First-principles data

According to derived from HSE06 and from an estimate of the branch point (r2SCAN+rVV10), InGa2N3 [Cmc21] has a shifted BPE referenced to the bottom of the conduction band of -0.102 eV.
According to derived from HSE06 and from an estimate of the branch point (r2SCAN+rVV10), Ge8Te7Se [R3m] has a shifted BPE referenced to the bottom of the conduction band of -0.869 eV.
According to derived from HSE06 and from an estimate of the branch point (r2SCAN+rVV10), InAl₂N₃ [No. 36] has a shifted BPE referenced to the bottom of the conduction band of -0.795 eV.
According to derived from HSE06 and from an estimate of the branch point (r2SCAN), Mg₃Se₂S [No. 9] has a shifted BPE referenced to the bottom of the conduction band of -1.408 eV.
At the derived from HSE06 and from an estimate of the branch point (r2SCAN) level, Be₂Pb₂AsP₃ [No. 5] shows a shifted BPE referenced to the bottom of the conduction band of -0.481 eV.
According to derived from HSE06 and from an estimate of the branch point (r2SCAN+rVV10), SnGe₇Te₈ [No. 160] has a shifted BPE referenced to the bottom of the conduction band of -0.95 eV.